formula	space group	system	functional	remark	result
alpha-Al2O3	R-3c, No. 167	iridium in an interstitial position, charge -2, spin 1/2, about C1 symmetry, nucleus: O with 4 Al at 1.81 to 2.14 Å, 4.48 Å from the atom with the most spin	HSE06	a lower, rearranged state exists	isotropic ¹⁷O hyperfine constant A_iso -10.4 MHz; electron–nuclear dipolar coupling constant T for ¹⁷O (A∥ = A_iso + 2T) -2.15 MHz; eQV_zz/h at the ¹⁷O nucleus 3.47 MHz; electric field gradient asymmetry parameter 0.43; spin density integrated over the atom's Voronoi cell 0.012 electrons; net s-electron spin within the atom's projector augmented-wave sphere 0.001 electrons
amorphous In-Zn mixed oxide with a molar In-to-Zn ratio of 1:5	-	metal with a share of the trapped electrons at interstitial H (charge -1; with two electrons trapped on metals)	HSE06 ΔSCF on r2SCAN geometries	not checked against measurements; a learned potential made the glass; most sites may ionize in a larger cell; some sites include a lasting rearrangement of the glass; most sites are probably less stable than at charge +1	site-to-site variation (1σ) in the Zn 2p core-level shift across the 30 sites where the atom in question is Zn 0.31 eV
bixbyite In2O3	-	gold atom occupying an indium lattice site, on In bonded to 6 O at 2.19 Å on average, magnetization 1 μB per cell at charge +1 and 0 μB per cell at charge 0, not the lowest-energy form at charge +1	DD-r2SCAN	one charge is never the lowest (negative U); such barriers missed their lab check, and real ones can be far lower	ΔEb for electron capture, q = +1 (classical, from potential energy curves along the configuration coordinate) 0.16 eV; nonradiative electron capture barrier in the Marcus approximation, charge state +1 before capture 0.26 eV
wurtzite GaN	P63mc, No. 186	iron atom occupying a gallium lattice site paired with a nitrogen vacancy, total magnetic moment 4 μB for q = 0 and 3 μB for q = -1	r2SCAN	such values missed their lab check	Franck–Condon shift dFC in charge state 0, from the geometry of charge state -1 0.71 eV; Huang-Rhys parameter for charge state 0, from the relaxed geometry of charge state -1 26; effective phonon frequency ħΩ for charge state 0 in the 0/-1 configuration coordinate diagram 23 meV; Franck–Condon shift dFC in charge state -1, from the geometry of charge state 0 0.73 eV; Huang-Rhys parameter for charge state -1, from the relaxed geometry of charge state 0 23; effective phonon frequency ħΩ for charge state -1 in the 0/-1 configuration coordinate diagram 28 meV
the reaction (MeCp)* + O* → cyclo[C(CH2)CHCHCHCH]* + OH* on Rh(100)	-	-	harmonic transition-state theory on r2SCAN+rVV10//rev-vdW-DF2	the same calculation in rev-vdW-DF2 missed its lab check on barriers	200 °C forward rate constant per site at unit coverages, log10(k/s⁻¹) 4.7; 300 °C forward rate constant per site at unit coverages, log10(k/s⁻¹) 5.9; 400 °C forward rate constant per site at unit coverages, log10(k/s⁻¹) 6.8; lg(k_rev/s⁻¹) at 300 °C, site-normalised, unit coverages 3.4
MgO	Fm-3m	Ni on Mg's site, charge -1, spin 1/2, about D2h symmetry, nucleus: O with 5 Mg at 2.05 to 2.09 Å and 1 Ni at 2.15 Å, 2.15 Å from the atom with the most spin, mean of 2 alike	DD-PBE0 on HSE06 geometries	-	isotropic ¹⁷O hyperfine constant A_iso -25.0 MHz; electron–nuclear dipolar coupling constant T for ¹⁷O (A∥ = A_iso + 2T) -3.84 MHz; eQV_zz/h at the ¹⁷O nucleus -0.81 MHz; spin density integrated over the atom's Voronoi cell 0.017 electrons
cubic Sc2O3	Ia-3	interstitial H, net spin 0 μB at charge +1 and 1 μB at charge 0	HISS	one charge is never the lowest (negative U); the carrier changes its orbital on the way; one vibration describes it poorly; from an extrapolated curve; such barriers missed their lab check, and real ones can be far lower	ΔEb for electron capture, q = +1 (classical, from potential energy curves along the configuration coordinate) 1.00 eV; nonradiative electron capture barrier in the Marcus approximation, charge state +1 before capture 0.95 eV
ZrCp(NMe2)3 adsorbed on a free monolayer of WSe2	-	undissociated, 0.66 molecules/nm²	rev-vdW-DF2//r2SCAN+rVV10	not checked against measurements	binding energy to the surface (negative if bound) -0.68 eV
vacancy on an O site with F incorporated, near the interface of SiO2 on Si(001) (structure model 2)	-	in the silicon, 0.8 Å away from interface 1	TASK	one site in one model; a metastable level in HSE06; the passivant doesn't stay bonded at the defect; the same calculation in HSE06 missed its lab check	ε(+1/0) − E_VBM, Si 0.46 eV; ε(0/-1) − E_VBM, Si 0.34 eV
cubic Y2O3	Ia-3, No. 206	germanium atom occupying an yttrium lattice site paired with an oxygen vacancy, charge 0, spin 1/2, on the Y site with 6 O at a mean 2.28 Å, about C1 symmetry, nucleus: Ge with 2 O at 1.92 Å, part of the defect and with the most spin	HSE06	this charge is never the stable one	CQ(⁷³Ge) 33.4 MHz; electric field gradient asymmetry parameter 0.36; spin density integrated over the atom's Voronoi cell 0.390 electrons; net s-electron spin within the atom's projector augmented-wave sphere 0.065 electrons; net p-electron spin within the atom's projector augmented-wave sphere 0.144 electrons; Nd↑ − Nd↓ in the atom's PAW sphere 0.001 electrons
Si2N2O	Cmc21	B on Si's site next to a vacancy of N, in its lowest form at each charge	HSE06	not checked against measurements	ΔE^f (q = 0, hydrostatic, ΔV/V0 = -1.5%) -146 meV; ΔE^f (q = 0, hydrostatic, ΔV/V0 = +1.5%) 146 meV; strain-induced shift in formation energy under -2% in-plane biaxial strain on (001), charge state q = 0 -228 meV; strain-induced shift in formation energy under +2% in-plane biaxial strain on (001), charge state q = 0 188 meV; formation energy change ΔE_form of the defect in charge state 0 (uniaxial stress ∥ [100], -1% strain) -51 meV; formation energy change ΔE_form of the defect in charge state 0 (uniaxial stress ∥ [100], +1% strain) 41 meV
amorphous Ga-Zn mixed oxide with a molar Ga-to-Zn ratio of 5:1	-	O atom (neighbours Ga at 1.85 Å (which has 4 O), Ga at 1.87 Å (5 O), Zn at 2.08 Å (4 O)), quenched structure 2, no defects, broadening of 1 eV, energy axis shifted so the ZnO peak matches experiment	r2SCAN with half a core hole	not checked against measurements; a learned potential made the glass	O K-edge absorption cross section at the 1st of 2 peaks 1.11 Mb; peak absorption cross section at the oxygen K edge (2nd peak out of 2) 1.36 Mb
bare C54-TiSi2(001)	-	Br atom (bonded to 2 Ti of the surface) of adsorbed atomic Br, coverage 0.64 per nm²	PBEsol ΔSCF on r2SCAN+rVV10 geometries	its lab check passed, but had no case like this; the thin slab distorts; the surface is metastable, as it has a lower form; includes a rearrangement of the slab; a bond of the surface opens	Br 3d5/2 binding energy (referenced to the Fermi level, calibrated to one measured line) 69.16 eV
gas-phase oxidative addition Rh(acac) + Cl2 → Rh(acac)Cl2	-	acac: acetylacetonate	ωB97X-D3(BJ)	a ground state's spin is unsure	ΔS of reaction at 1 bar and 298 K -151.4 J/(mol K); zero-point energy correction to the reaction enthalpy 5.7 kJ/mol
MoF6(a) → MoF5(a) + F(a) on the Si-terminated (110) face of Mo5Si3	-	-	harmonic transition-state theory on r2SCAN+rVV10//rev-vdW-DF2	the same calculation in rev-vdW-DF2 missed its lab check on barriers; the saddle is mainly another motion than the bond's breaking; further bonds break past the saddle	200 °C forward rate constant, log10(k/s⁻¹) 6.5; 300 °C forward rate constant, log10(k/s⁻¹) 7.6; 400 °C forward rate constant, log10(k/s⁻¹) 8.3; lg(k_rev/s⁻¹) at 300 °C, site-normalised, unit coverages -1.2; log10 of the reactive sticking probability at 300 °C 0.0
cubic CaF2	-	cadmium atom occupying a calcium lattice site	r2SCAN	this charge state isn't settled	dNN(Cd–F) at q = +1 2.26 Å; off-centre displacement of the Cd atom at charge +1 0.12 Å
zinc-blende ZnS	F-43m	Au migration by the interstitial mechanism, path: the lowest for long-range travel, charge +1	PBEsol	not checked against measurements	lowest principal value of the migration dipole tensor, P_saddle − ⟨P_ground⟩ with the ground state averaged over its orientations (positive when it dilates the lattice) -6.1 eV; intermediate principal value of the saddle-point elastic dipole tensor relative to the orientation-averaged ground state (positive = expansive) -3.3 eV; highest principal value of the activation elastic dipole tensor (saddle point minus orientation-averaged ground state, positive for expansion) 2.1 eV
second transition state in the aqueous cleavage of the Si-H bond of Si-H on the dimer of a nine-atom cage cut from Si(100) and capped with H (a cluster model of silicon) by NH2O⁻	-	3 further explicit waters, etchant at 1 mol/L, associative path; at this point: Si-H breaks and H transfer	B3LYP-D4/C-PCM	-	length of the Si–H bond to the leaving group 2.640 Å; imaginary-mode frequency νi (magnitude) 1167 cm-1
CuAl2	I4/mcm, No. 140	C16 phase, under uniaxial tensile stress along [001]	r2SCAN	-	transverse strain perpendicular to the loading direction and to [100] at 7.5% tensile strain -2.1 %
pristine TiN (100) facet	-	surface Ti atom (bonded to H and 5 N, and to B of the adsorbate; 0.1 Å below the adsorbate-free surface's top heavy atom; one of 2 alike) beside intact adsorbed BH3, adsorbed at an areal density of 0.86/nm²	RPBE ΔSCF on r2SCAN+rVV10 geometries	its lab check passed, but had no case like this; its calibration, in a metal, may not carry over	Ti 2p3/2 binding energy (referenced to the Fermi level, calibrated to one measured line) 454.83 eV
amorphous InGaZnO4 with 6.9 OH per nm²	-	band of the twist of SiH2 bonded to N and O (one mode per cell) at the reacting site before the step O-SiH2(NEt2)* + H2O → O-SiH2(OH)* + HNEt2 (earlier: SiH2(NEt2)2 binds at O-H and loses NEt2 as HNEt2), 1.2 nm² cell	PBEsol	not checked against measurements; one small patch, and a learned potential made the glass	out-of-plane IR intensity per cell 5.6 km/mol
amorphous Ga-Zn mixed oxide with a molar Ga-to-Zn ratio of 1:1	-	O atom (bonded to 2 Ga and 1 Zn; 2.67 Å from the defect) at an O vacancy (charge +2; the missing O was bonded to 2 Ga and 1 Zn; nearest metals Zn at 1.5 Å, Ga at 2.1 Å, Ga at 2.9 Å, Zn at 3.1 Å and Ga at 3.3 Å)	HSE06 on r2SCAN geometries	such values missed their lab check; a learned potential made the glass; includes a lasting rearrangement of the glass	¹⁷O quadrupole coupling constant (C_Q) 5.02 MHz
amorphous In-Ga-Zn oxide (In:Ga:Zn = 10:1:1)	-	O atom (neighbours In at 2.12 Å (which has 6 O), In at 2.15 Å (5 O), In at 2.20 Å (6 O), In at 2.27 Å (5 O)), defect-free, quenched sample 7, 1 eV broadening, energy scale calibrated to ZnO's measured peak	r2SCAN with half a core hole	such values missed their lab check; a learned potential made the glass	O K-edge onset energy (σ = 0.25 Mb) 531.77 eV; centre of gravity of the oxygen K-edge X-ray absorption spectrum over 528–548 eV 538.24 eV; location of the 1st of 2 maxima in the O K-edge absorption cross-section 533.9 eV; O K-edge NEXAFS peak energy (2nd peak out of 2) 538.7 eV
the aqueous cleavage of the Si-H bond of Si(SiH3)(SnH3)(OH)-H (a cluster model of SiGeSn) by F⁻	-	3 further explicit waters, etchant at 1 mol/L, associative path	LC-ωPBE-D3(BJ)/SMD//B3LYP-D4	this method missed its lab check; no saddle was found, so a constrained structure stands in for it	free energy of the Si–F bond-forming transition state TS1 relative to the isolated reactants at 25 °C 42.5 kJ/mol